Calculated properties

Within SCAN, Cu2ZnGeSeS2Te [Cm] (remark: doubtful: it includes the strain energy of another functional's geometry) is found to have a formation energy of -0.38 eV/atom.